Simulation summary

According to DFT-r2SCAN, the C-Li pair (C$_{\mathrm{Si}}$–Li$_{\mathrm{i}}$) in quartz (SiO$_2$) [#154] (charge -1, C1 symmetry, local vibrational mode: the 3rd highest of 3, in a phonon gap) (remark: its lab check passed, but had no case like this) has a harmonic vibrational frequency shift on substituting ¹³C for the defect's ¹²C of -10.1 1/cm and a harmonic wavenumber shift Δν for ¹⁸O-for-¹⁶O substitution at one oxygen atom 1.35 Å from the defect's carbon of -19.9 1/cm.